Relaxed structures from a DFT study of these cases:
- an O vacancy with added N near the interface of amorphous Al2O3 on amorphous InGaZnO4
- an O vacancy near the interface of amorphous Al2O3 on amorphous InGaZnO4

They can include metastable forms and reference structures, such as a clean host or a free molecule. Learned potentials proposed many of the starting structures, and made any amorphous part.

A periodic cell (Al52Ga20In20NO157Zn20, charge +2, net moment 1 μB), relaxed in r2SCAN:
270
Lattice="11 0 0 0 11 0 0 0 25.6374" pbc="T T T"
O 7.634 9.487 0.262
O 0.342 9.918 0.256
Ga 8.31 3.792 0.384
In 2.604 3.965 0.512
O 5.723 7.146 0.613
Zn 3.591 0.554 0.735
Zn 7.043 0.276 0.76
Ga 5.72 5.295 1.133
O 8.979 5.371 1.121
In 3.618 7.515 1.094
O 1.447 7.722 1.136
In 9.477 9.108 1.103
O 5.914 3.256 1.216
In 10.981 6.16 1.204
O 3.867 5.392 1.34
O 3.132 2.229 1.639
O 9.107 2.683 1.648
O 3.403 9.79 1.577
Zn 0.007 2.901 1.677
O 0.435 0.983 1.781
Zn 1.529 9.637 1.865
O 0.952 4.482 2.177
O 5.855 0.287 2.359
O 8.835 10.607 2.522
Ga 5.841 2.11 2.598
O 9.695 7.554 2.566
O 6.432 5.569 2.903
Zn 8.487 5.829 2.996
Ga 10.415 0.314 3.147
O 4.376 7.706 3.092
Ga 2.896 2.03 3.43
O 0.441 9.726 3.498
In 4.37 9.885 3.468
Zn 8.871 2.855 3.557
O 1.096 6.726 3.7
O 7.183 2.059 3.869
O 4.635 2.691 3.894
Zn 5.032 4.698 4.021
Ga 1.367 4.877 3.958
Ga 10.787 7.986 4.006
O 2.968 0.345 4.094
O 1.668 2.998 4.333
O 9.363 4.541 4.273
Zn 2.924 7.129 4.251
In 6.096 7.333 4.332
In 7.48 10.919 4.251
O 3.231 5.198 4.549
O 6.104 9.396 4.48
O 10.1 1.445 4.552
O 7.995 6.918 5.033
Zn 1.677 10.206 4.994
O 3.021 8.837 5.12
Ga 5.751 2.382 5.506
Zn 0.091 2.908 5.589
O 6.197 4.194 5.564
O 8.829 10.086 5.656
O 0.831 4.853 5.848
O 10.738 8.127 5.81
O 6.634 0.877 6.011
In 8.269 4.987 5.967
O 5.13 6.804 6.156
In 2.78 3.993 6.299
O 4.123 2.27 6.523
In 9.838 0.513 6.747
Zn 0.313 6.466 6.704
In 8.734 8.231 6.688
O 0.902 10.716 6.694
In 3.913 8.265 6.922
O 9.681 2.637 7.042
Zn 2.72 0.883 7.068
O 1.469 2.483 7.097
O 4.171 10.385 7.335
Zn 5.622 5.362 7.427
O 9.444 6.249 7.366
O 1.81 7.56 7.559
Ga 0.825 9.156 7.723
In 6.371 10.807 7.749
O 7.422 4.475 7.825
O 7.037 8.783 7.873
O 3.937 4.477 7.963
O 8.393 0.412 8.352
Ga 4.379 2.702 8.435
In 8.031 2.585 8.498
O 10.154 8.889 8.474
O 6.035 1.875 8.577
In 0.216 3.044 8.674
Zn 8.573 5.556 9.001
O 4.181 8.26 9.034
O 3.259 1.23 9.12
O 10.863 1.042 9.241
O 1.923 9.712 9.211
Ga 3.813 10.162 9.198
O 5.923 6.002 9.384
Zn 2.247 7.529 9.528
O 9.481 3.868 9.622
In 6.265 8.039 9.647
Zn 1.515 0.457 9.914
O 5.558 10.443 9.917
O 1.563 3.703 10.079
Ga 10.066 7.968 10.091
In 9.303 0.246 10.324
O 4.581 3.343 10.308
O 8.434 7.04 10.279
Zn 5.978 1.515 10.537
Ga 4.724 5.192 10.484
O 0.542 6.973 10.482
O 7.923 1.805 10.639
O 3.124 6.268 10.74
Ga 2.931 2.748 11.012
O 9.745 9.45 11.268
O 2.111 1.19 11.579
In 9.162 3.195 11.634
In 1.309 5.21 11.591
O 3.234 9.258 11.612
O 5.74 8.324 11.752
Zn 4.935 10.28 11.932
Zn 8.032 6.25 12.043
Ga 4.053 7.402 11.97
O 5.024 1.212 12.156
O 5.167 5.837 12.218
O 10.142 1.283 12.31
O 2.815 3.897 12.423
O 7.706 4.471 12.444
O 10.533 4.488 12.469
Ga 0.95 1.271 12.942
Ga 2.036 9.115 12.99
Ga 9.665 9.026 13.072
O 8.219 7.842 13.182
O 0.351 8.223 13.349
Zn 4.16 4.734 13.439
O 2.987 7.536 13.495
Ga 6.478 8.308 13.5
Ga 5.789 1.672 13.723
O 7.572 2.089 13.768
O 5.966 10.065 13.789
O 1.455 10.666 13.842
O 1.349 5.338 14.045
Al 7.433 3.97 14.127
O 0.574 2.492 14.235
O 5.543 3.524 14.34
Al 10.789 4.38 14.272
O 9.477 10.268 14.413
In 9.441 1.424 14.461
Al 0.632 6.898 14.495
O 9.166 3.647 14.843
O 10.076 6.163 14.826
O 5.451 7.692 14.931
O 7.212 5.591 15.002
O 3.356 9.42 15.182
N 5.027 0.946 15.319
O 4.04 5.657 15.313
Al 3.516 7.527 15.279
Al 5.021 10.069 15.269
Al 1.888 10.381 15.605
O 2.82 3.462 15.684
Al 2.143 5.139 15.827
Al 8.65 6.322 15.842
O 1.806 7.035 15.794
Al 4.56 3.529 15.896
Al 1.219 2.502 15.999
Al 5.758 6.145 15.992
O 0.376 4.175 16.124
Al 9.622 9.647 16.086
O 2.103 0.976 16.2
O 8.691 8.108 16.186
O 4.859 1.762 16.349
O 10.366 1.756 16.411
O 0.392 9.683 16.378
Al 9.661 3.441 16.695
O 8.22 10.458 16.839
O 5.615 9.588 16.853
O 5.657 4.473 16.953
O 8.734 5.015 17.113
Al 7.248 8.833 17.129
O 7.886 2.559 17.151
O 3.898 7.56 17.208
O 6.745 6.941 17.298
Al 7.23 4.114 17.647
O 2.381 5.192 17.66
O 2.733 10.09 17.654
Al 7.942 0.924 17.824
Al 4.21 9.164 17.86
Al 2.438 0.967 17.988
O 1.389 2.546 17.965
Al 0.944 9.523 18.117
Al 2.697 6.793 18.27
O 10.155 3.421 18.515
Al 1.114 4.279 18.549
O 1.375 7.896 18.601
O 6.486 0.499 18.727
O 10.225 9.095 18.746
Al 10.844 1.772 18.767
O 0.055 5.675 18.843
O 0.93 0.191 18.859
O 9.335 0.797 18.916
O 7.241 8.766 18.903
O 3.691 1.482 19.031
Al 7.272 6.945 19.055
O 7.482 4.569 19.322
Al 9.409 4.96 19.272
Al 10.684 7.379 19.288
O 8.954 6.738 19.36
Al 5.272 1.448 19.614
O 4.654 9.138 19.595
Al 9.389 10.257 19.804
O 3.512 6.654 19.878
Al 6.39 9.986 19.928
O 6.063 6.373 20.235
O 1.873 4.229 20.278
O 0.508 1.888 20.494
O 6.142 2.682 20.578
Al 4.915 7.634 20.707
Al 0.95 0.163 20.793
Al 6.253 4.588 20.765
O 7.932 10.451 20.761
O 5.282 0.202 20.896
O 2.154 9.819 20.862
O 9.827 4.649 20.989
Al 2.989 5.415 20.997
O 0.116 7.423 21.016
O 10.456 10.316 21.169
Al 3.889 10.055 21.276
Al 1.365 3.009 21.477
O 6.233 8.754 21.482
O 4.438 4.516 21.551
Al 0.114 5.744 21.836
Al 1.627 8.143 21.78
Al 6.744 1.673 22.001
O 3.704 8.306 21.971
O 1.916 6.29 22.11
O 7.239 4.86 22.297
Al 7.565 9.626 22.275
O 8.376 2.345 22.377
O 2.782 2.399 22.434
Al 8.918 4.218 22.457
O 1.02 0.449 22.592
O 0.569 4.002 22.674
Al 4.199 3.37 22.911
O 3.863 10.838 22.94
Al 10.617 10.242 22.965
O 6.898 0.11 23.062
O 9.838 5.936 23.108
O 9.064 9.088 23.074
O 5.675 2.442 23.19
O 0.79 8.833 23.284
Al 2.493 0.858 23.356
O 5.062 6.425 23.429
Al 4.209 7.891 23.643
Al 6.604 5.753 23.711
Al 9.317 7.449 23.808
Al 5.347 10.822 23.902
Al 8.849 1.815 24.011
O 7.612 7.148 24.212
O 10.053 0.542 24.273
O 9.39 3.604 24.269
O 5.432 9.087 24.283
Al 0.175 3.98 24.37
O 4.073 3.501 24.677
O 2.876 8.023 24.741
O 2.189 0.578 25.02
Al 1.095 8.38 25.036
Al 5.756 2.692 25.063
O 6.705 4.598 25.092
O 7.564 1.973 25.232
O 1.05 5.206 25.234
O 5.242 0.859 25.316
O 10.309 7.671 25.26
Al 6.637 8.215 25.258
O 0.626 2.607 25.377
Al 0.498 0.763 25.569

A periodic cell (Al52Ga20In20NO157Zn20, charge +3), relaxed in r2SCAN:
270
Lattice="11 0 0 0 11 0 0 0 25.6374" pbc="T T T"
O 7.63 9.495 0.262
O 0.342 9.919 0.259
Ga 8.324 3.813 0.401
In 2.615 3.974 0.541
O 5.711 7.157 0.609
Zn 7.079 0.291 0.802
Zn 3.594 0.567 0.754
Ga 5.725 5.308 1.132
O 8.983 5.392 1.137
In 3.617 7.527 1.113
In 9.474 9.115 1.094
O 5.908 3.272 1.222
In 10.987 6.168 1.222
O 1.451 7.731 1.153
O 3.874 5.4 1.377
O 3.386 9.823 1.627
O 3.137 2.232 1.677
O 9.127 2.699 1.655
Zn 0.029 2.91 1.694
O 0.441 0.985 1.79
Zn 1.511 9.647 1.875
O 0.965 4.497 2.191
O 5.864 0.305 2.401
O 8.802 10.65 2.478
Ga 5.814 2.135 2.603
O 9.681 7.58 2.57
O 6.431 5.597 2.9
Zn 8.481 5.86 3.002
Ga 10.383 0.332 3.132
O 4.362 7.725 3.107
Ga 2.882 2.051 3.468
O 0.408 9.747 3.5
In 4.324 9.906 3.522
Zn 8.873 2.891 3.555
O 1.066 6.733 3.716
O 7.171 2.125 3.863
O 4.623 2.729 3.908
Zn 5.002 4.74 3.987
Ga 1.346 4.89 3.985
Ga 10.763 8.005 4.015
O 2.964 0.397 4.214
Zn 2.9 7.14 4.244
In 7.429 10.95 4.206
O 1.636 3.02 4.343
O 9.393 4.571 4.273
In 6.09 7.363 4.327
O 10.09 1.463 4.544
O 6.064 9.425 4.524
O 3.213 5.215 4.582
O 7.99 6.937 5.023
Zn 1.621 10.217 5.007
O 2.967 8.849 5.114
Ga 5.775 2.453 5.49
O 6.189 4.272 5.548
Zn 0.115 2.926 5.612
O 8.792 10.089 5.586
O 10.724 8.159 5.821
O 0.841 4.889 5.898
O 6.659 0.946 5.995
In 8.296 5.012 5.96
O 5.09 6.834 6.129
In 2.792 4.08 6.371
O 4.155 2.373 6.545
In 9.798 0.535 6.645
Zn 0.299 6.506 6.732
In 8.72 8.257 6.667
O 0.853 10.75 6.705
In 3.874 8.284 6.909
Zn 2.748 0.929 6.983
O 9.721 2.645 7.04
O 1.517 2.523 7.12
Zn 5.658 5.38 7.333
O 4.169 10.421 7.265
O 9.422 6.282 7.375
O 1.783 7.606 7.584
In 6.384 10.839 7.694
O 7.433 4.449 7.797
O 7.024 8.829 7.819
Ga 0.784 9.201 7.75
O 3.98 4.534 8.079
O 8.425 0.42 8.312
In 8.066 2.579 8.484
Ga 4.4 2.693 8.451
O 10.123 8.894 8.513
O 6.061 1.879 8.574
In 0.234 3.057 8.687
Zn 8.528 5.566 8.991
O 4.168 8.316 9.019
O 3.28 1.217 9.095
Ga 3.811 10.227 9.116
O 1.919 9.75 9.215
O 10.884 1.1 9.341
O 5.942 6.077 9.264
O 9.482 3.886 9.606
Zn 2.206 7.627 9.564
In 6.261 8.109 9.595
Zn 1.548 0.495 9.938
O 5.56 10.461 9.875
O 1.602 3.729 10.083
Ga 10.002 7.923 10.109
Ga 4.623 5.224 10.176
In 9.316 0.2 10.291
O 4.602 3.35 10.315
O 8.333 7.042 10.272
Zn 6.013 1.516 10.521
O 0.519 6.974 10.499
O 7.95 1.771 10.636
O 3.135 6.302 10.702
Ga 2.953 2.793 11.05
O 9.721 9.418 11.274
O 2.158 1.225 11.611
In 9.181 3.187 11.602
In 1.312 5.228 11.592
O 3.207 9.228 11.624
O 5.737 8.423 11.752
Zn 4.858 10.303 11.838
Zn 7.516 6.191 11.923
Ga 4.094 7.41 11.921
O 5.336 5.892 12
O 5.017 1.205 12.129
O 10.143 1.254 12.337
O 2.888 3.986 12.425
O 7.694 4.386 12.458
O 10.581 4.403 12.453
Ga 0.949 1.243 12.938
Ga 2.046 9.068 13.023
O 8.189 7.783 13.145
Ga 9.652 8.949 13.061
Zn 4.406 4.73 13.225
O 0.364 8.186 13.355
O 3.034 7.457 13.465
Ga 6.544 8.44 13.457
Ga 5.825 1.579 13.685
O 6.004 10.183 13.834
O 1.461 10.641 13.846
O 7.565 2.015 13.87
Al 7.457 3.922 14.144
O 1.327 5.29 14.052
O 0.597 2.463 14.246
Al 10.78 4.321 14.245
O 5.547 3.467 14.306
O 9.474 10.201 14.403
In 9.464 1.361 14.455
Al 0.611 6.85 14.48
O 9.17 3.607 14.839
O 10.068 6.124 14.818
O 5.464 7.842 14.923
O 7.2 5.591 14.987
O 3.312 9.357 15.156
N 4.954 0.893 15.34
O 4.184 5.63 15.252
Al 3.491 7.444 15.257
Al 5.031 9.811 15.253
Al 1.876 10.353 15.614
O 2.814 3.455 15.698
Al 4.521 3.775 15.789
Al 2.001 5.077 15.848
Al 8.656 6.297 15.828
O 1.804 6.965 15.774
Al 1.201 2.455 16.01
Al 5.806 6.189 16.006
O 0.359 4.14 16.128
Al 9.627 9.612 16.081
O 2.126 0.952 16.2
O 4.753 1.689 16.235
O 8.694 8.079 16.195
O 10.366 1.722 16.403
O 0.392 9.658 16.389
Al 9.646 3.405 16.698
O 8.23 10.44 16.837
O 5.679 4.468 16.947
O 5.618 9.593 16.888
O 7.872 2.524 17.149
O 8.716 4.985 17.095
O 3.902 7.522 17.174
Al 7.271 8.835 17.156
O 6.741 6.966 17.32
O 2.738 10.06 17.65
Al 7.231 4.082 17.663
O 2.374 5.161 17.653
Al 7.96 0.898 17.842
Al 4.207 9.124 17.873
Al 2.439 0.945 18.001
O 1.377 2.518 17.969
Al 0.947 9.496 18.134
Al 2.713 6.756 18.272
O 10.133 3.384 18.518
Al 1.132 4.245 18.586
O 1.385 7.859 18.582
O 6.492 0.491 18.729
Al 10.843 1.748 18.796
O 10.239 9.067 18.767
O 0.948 0.169 18.872
O 9.349 0.758 18.926
O 3.745 1.522 18.934
O 0.062 5.634 18.851
O 7.287 8.771 18.926
Al 7.286 6.95 19.077
O 7.489 4.526 19.336
Al 9.412 4.924 19.291
Al 10.696 7.344 19.289
O 8.965 6.704 19.353
Al 5.277 1.43 19.633
O 4.669 9.066 19.584
Al 9.377 10.218 19.824
O 3.524 6.615 19.875
Al 6.378 9.967 19.943
O 6.081 6.354 20.241
O 1.888 4.197 20.294
O 0.518 1.87 20.508
O 6.155 2.648 20.613
Al 4.925 7.604 20.724
Al 0.947 0.139 20.811
Al 6.265 4.568 20.782
O 7.92 10.455 20.776
O 5.216 0.148 20.858
O 2.148 9.791 20.866
O 9.84 4.633 21.004
Al 2.999 5.392 21.01
O 0.125 7.402 21.015
O 10.451 10.302 21.185
Al 3.873 10.021 21.308
Al 1.366 2.99 21.506
O 6.237 8.738 21.489
O 4.451 4.499 21.56
Al 0.121 5.731 21.848
Al 1.623 8.123 21.794
O 3.703 8.281 21.98
Al 6.786 1.707 22.052
O 1.922 6.271 22.116
O 7.251 4.853 22.31
Al 7.556 9.629 22.291
O 8.413 2.357 22.414
O 2.791 2.391 22.453
Al 8.938 4.229 22.485
O 1.029 0.435 22.603
O 0.571 3.993 22.693
Al 4.204 3.369 22.936
Al 10.615 10.236 22.984
O 3.862 10.825 22.958
O 6.876 0.12 23.054
O 9.84 5.938 23.11
O 9.058 9.093 23.091
O 5.691 2.462 23.218
O 0.787 8.818 23.291
Al 2.498 0.85 23.374
O 5.068 6.417 23.423
Al 6.611 5.752 23.719
Al 4.215 7.881 23.658
Al 9.32 7.45 23.818
Al 5.346 10.824 23.924
Al 8.879 1.834 24.052
O 7.615 7.149 24.22
O 10.067 0.547 24.29
O 9.408 3.622 24.305
O 5.439 9.085 24.279
Al 0.195 3.985 24.394
O 4.075 3.504 24.699
O 2.883 8.028 24.756
O 2.197 0.575 25.037
Al 1.098 8.378 25.048
Al 5.764 2.694 25.084
O 6.717 4.609 25.107
O 5.25 0.861 25.339
O 7.575 1.977 25.253
O 1.065 5.218 25.25
O 10.314 7.669 25.268
Al 6.64 8.22 25.262
O 0.646 2.61 25.393
Al 0.508 0.766 25.583

A periodic cell (Al52Ga20In20NO157Zn20, charge +5), relaxed in r2SCAN:
270
Lattice="11 0 0 0 11 0 0 0 25.6374" pbc="T T T"
O 7.549 9.489 0.218
O 0.278 9.921 0.211
Ga 8.292 3.692 0.296
In 2.571 3.945 0.493
Zn 6.92 0.274 0.606
O 5.645 7.186 0.594
Zn 3.565 0.529 0.653
Ga 5.7 5.305 1.022
O 8.979 5.287 0.991
In 9.403 9.084 0.979
In 10.937 6.139 1.1
In 3.56 7.486 1.084
O 1.395 7.713 1.137
O 5.899 3.231 1.164
O 3.855 5.344 1.406
Zn 10.951 2.942 1.643
O 0.419 1.005 1.726
O 3.173 2.186 1.676
O 9.053 2.642 1.664
O 3.259 9.889 1.673
Zn 1.395 9.622 1.833
O 0.916 4.531 2.155
O 5.768 0.28 2.297
O 8.773 10.564 2.443
Ga 5.63 2.113 2.529
O 9.575 7.53 2.467
O 6.379 5.654 2.8
Zn 8.389 5.791 2.79
Ga 10.321 0.365 3.011
O 4.226 7.745 3.115
Ga 2.791 2.084 3.448
Zn 8.716 2.881 3.542
O 0.298 9.755 3.468
In 4.108 9.938 3.55
Zn 4.851 4.801 3.781
O 0.943 6.758 3.799
O 7 2.02 3.857
O 4.538 2.776 3.897
Ga 10.593 8 3.932
In 7.292 10.861 3.911
Ga 1.26 4.916 3.971
O 1.489 3.041 4.242
O 9.237 4.604 4.188
Zn 2.773 7.171 4.26
In 5.957 7.4 4.282
O 2.831 0.519 4.457
O 9.972 1.446 4.458
O 3.124 5.238 4.58
O 5.845 9.531 4.571
O 7.844 7.106 5.016
O 2.791 8.931 5.092
Zn 1.344 10.201 5.075
Ga 5.862 2.683 5.422
O 6.128 4.511 5.382
Zn 0.157 2.906 5.612
O 10.473 8.256 5.733
O 8.201 10.219 5.744
O 0.811 4.933 5.95
In 8.198 5.189 5.854
O 4.971 6.977 6.137
In 9.543 0.611 6.421
O 7.068 1.643 6.369
In 2.782 4.189 6.445
Zn 2.979 1.067 6.457
O 4.309 2.522 6.567
Zn 0.218 6.629 6.656
In 8.546 8.294 6.654
O 0.483 10.771 6.705
In 3.746 8.434 6.859
O 9.818 2.648 7.009
O 1.615 2.458 7.054
O 4.266 10.607 7.162
Zn 5.582 5.545 7.321
O 9.348 6.385 7.374
In 6.494 10.93 7.436
O 1.609 7.81 7.582
O 7.34 4.599 7.7
Ga 0.637 9.379 7.896
O 7.016 8.964 7.952
In 7.932 2.658 8.148
O 4.004 4.599 8.122
O 8.453 0.542 8.357
Ga 4.413 2.753 8.523
In 0.201 2.889 8.638
O 6.061 1.899 8.779
O 10.023 9.102 8.809
O 4.023 8.509 8.927
Zn 8.494 5.54 8.979
Ga 3.773 10.491 8.993
O 3.287 1.356 9.244
O 1.874 9.989 9.211
O 5.914 6.259 9.289
O 9.286 3.677 9.545
Zn 2.236 7.818 9.564
In 6.055 8.296 9.638
O 1.599 3.756 9.901
O 5.408 10.436 9.967
O 10.748 1.335 10.063
In 9.276 10.84 10.12
Zn 1.526 0.596 10.154
Ga 4.702 5.292 10.252
Ga 9.948 7.874 10.26
O 4.571 3.444 10.41
O 8.418 6.859 10.389
O 0.569 7.069 10.4
Zn 6.007 1.351 10.565
O 3.21 6.42 10.659
Ga 2.892 2.921 11.04
In 1.273 5.342 11.269
O 7.928 1.048 11.367
In 9.41 2.813 11.488
O 9.727 9.297 11.499
O 2.259 1.347 11.776
O 3.075 9.168 11.778
Ga 4.12 7.486 11.94
Zn 4.558 10.369 11.858
Zn 7.561 5.973 11.962
O 5.705 8.546 11.957
O 5.387 5.868 12.066
O 10.792 4.233 12.257
O 5.33 1.015 12.361
O 7.96 4.131 12.422
O 2.674 4.186 12.393
Ga 7.008 0.816 13.036
O 10.224 1.365 12.952
Ga 1.067 1.248 13.149
Zn 3.946 5.2 13.302
O 8.255 7.526 13.303
Ga 9.733 8.749 13.267
Ga 2.135 8.998 13.359
O 3.217 7.197 13.519
O 0.485 8.047 13.601
Ga 6.624 8.321 13.572
Al 0.183 4.014 13.936
O 6.841 10.167 14.04
O 1.478 10.678 13.969
Al 8.042 3.801 14.127
O 7.673 2.025 14.247
O 1.151 2.609 14.389
O 1.112 5.417 14.419
N 4.048 2.63 14.592
O 9.549 9.868 14.707
In 9.534 1.019 14.931
O 4.418 1.65 14.937
O 9.659 3.784 14.867
O 7.372 5.245 14.984
Al 0.641 7.004 15.035
O 3.169 9.186 15.01
O 5.697 7.514 15.078
O 4.094 5.59 15.253
Al 3.733 7.506 15.293
Al 2.053 10.385 15.695
Al 5.808 5.66 15.755
Al 7.158 10.07 15.776
O 3.053 3.406 15.921
Al 2.235 5.088 15.89
O 10.088 7.25 15.852
Al 8.483 6.451 16.109
O 2.09 6.917 16.113
Al 1.359 2.449 16.209
O 7.96 8.452 16.231
O 2.309 0.985 16.31
Al 9.842 9.043 16.352
O 0.584 9.592 16.371
O 8.27 0.153 16.486
O 10.616 1.857 16.52
O 0.734 4.202 16.591
O 5.679 9.724 16.688
Al 9.884 3.553 16.751
O 5.651 4.253 16.931
Al 6.311 8.056 17.026
O 8.053 2.749 17.21
O 8.946 5.067 17.152
O 6.862 6.37 17.18
O 4.263 7.674 17.268
Al 4.056 3.688 17.39
Al 7.31 4.272 17.63
O 2.825 10.124 17.618
O 2.866 5.048 17.776
Al 4.346 9.399 17.833
Al 7.915 1.145 17.906
O 4.266 2.145 18.101
O 1.594 2.494 18.141
Al 1.09 9.559 18.088
Al 2.672 1.012 18.207
Al 2.832 6.866 18.183
O 10.162 9.085 18.379
Al 1.139 4.25 18.526
O 6.447 0.479 18.633
O 10.296 3.443 18.58
O 1.451 7.926 18.553
O 6.74 8.398 18.731
O 0.921 0.159 18.835
Al 10.91 1.754 18.795
O 0.191 5.723 18.78
O 9.348 0.833 18.885
Al 9.514 5.02 19.222
Al 7.297 6.748 19.246
Al 10.777 7.39 19.223
O 7.513 4.77 19.308
O 9.028 6.822 19.252
Al 5.149 1.48 19.545
O 4.597 9.328 19.611
Al 9.51 10.249 19.651
O 3.514 6.702 19.834
Al 6.4 9.921 19.846
O 3.409 0.771 19.875
O 1.904 4.225 20.246
O 5.979 6.344 20.349
O 6.056 2.788 20.442
O 0.506 1.861 20.508
O 8.03 10.092 20.494
Al 4.875 7.72 20.723
Al 1.008 0.139 20.761
Al 6.161 4.591 20.83
O 2.079 9.7 20.802
O 5.633 0.331 20.914
O 9.808 4.725 20.938
O 0.123 7.451 20.95
Al 2.969 5.464 20.977
Al 3.774 10.365 20.988
O 10.488 10.283 21.062
O 6.23 8.749 21.439
Al 1.349 3.025 21.455
O 4.38 4.541 21.581
Al 1.67 8.148 21.747
Al 6.644 1.653 21.843
Al 0.089 5.78 21.824
O 3.649 8.264 21.959
O 1.872 6.281 22.089
O 8.303 2.337 22.23
Al 7.612 9.598 22.155
O 7.221 4.853 22.292
Al 8.903 4.191 22.392
O 2.714 2.438 22.472
O 1.034 0.386 22.55
O 0.498 4.005 22.616
O 3.879 10.916 22.754
Al 4.144 3.377 22.913
Al 10.626 10.199 22.882
O 7.026 0.097 23.018
O 9.081 9.062 23
O 5.625 2.417 23.111
O 9.812 5.928 23.09
Al 2.49 0.848 23.306
O 0.78 8.8 23.253
O 5.035 6.432 23.515
Al 4.159 7.905 23.61
Al 6.588 5.761 23.69
Al 5.368 10.833 23.726
Al 9.287 7.441 23.763
Al 8.746 1.721 23.85
O 10.03 0.531 24.177
O 9.352 3.528 24.181
O 7.586 7.161 24.196
O 5.375 9.124 24.209
Al 0.131 3.957 24.314
O 4.06 3.491 24.681
O 2.856 8.051 24.766
O 2.163 0.562 24.969
Al 5.729 2.679 24.996
Al 1.069 8.386 24.996
O 6.675 4.593 25.06
O 5.206 0.83 25.204
O 7.529 1.964 25.155
O 1.04 5.179 25.177
O 10.286 7.659 25.215
Al 6.55 8.227 25.182
O 0.609 2.613 25.361
Al 0.458 0.768 25.489
